Simulation summary

crystal	space group	case	method	magnetic moment per atom [μ_B/atom]
(110) O4RuTa surface	I4_1md	9.6 Å thick film	DFT-LDA	0.10